Calculated properties

RPBE//r2SCAN+rVV10 run on fluorinated m-HfO₂(1̄11), F areal density 18.3 × 10¹⁴ cm⁻², reaction HfCl* + F* + SiCl4(g) → HfCl2* + SiFCl3(g) at a top Hf atom (originally bonded to 6 F; already out on the surface, 6.3 Å from its lattice site), in a rebuilt form of the surface, 1.31 nm² cell (remark: not checked against measurements; the surface has many rebuilt forms, and lower ones may exist; the surface is metastable, as it has a lower form) finished: reaction energy of the ligand uptake step = -0.15 eV
RPBE//r2SCAN+rVV10 run on sixfold-coordinated site on the α-AlF₃ (011̄2) surface, reaction Al* + F* + Hdmae(g) → Al(dmae)* + HF(g) (dmae = 2-dimethylaminoethoxide) at a top Al atom (originally bonded to 6 F), 1.92 nm² cell (remark: not checked against measurements) finished: reaction energy of the ligand uptake step = 0.54 eV